DFT results

compound  symmetry  case  method  result
Sr3CaFe4O12  Amm2  Ba substituting for Sr (site 3 of 3), 1 in 6  r²SCAN  average DOS within approximately ±0.4 eV of the Fermi level 0.166 states/eV per atom; spin polarisation near the Fermi level -5.57 %; net magnetic moment of the simulation cell (spin only) 30.68 Bohr magnetons; largest single-site spin moment (m_max) 3.274 Bohr magnetons
WRu3Si2  P4/mmm  -  HSE  average DOS within approximately ±0.4 eV of the Fermi level 0.278 states/eV per atom; Hill shear modulus 139.7 GPa; Young's modulus (Voigt–Reuss–Hill average) 364.9 GPa; second-order elastic constant C11 607.9 GPa; second-order elastic constant C12 135.7 GPa; second-order elastic constant C13 204.5 GPa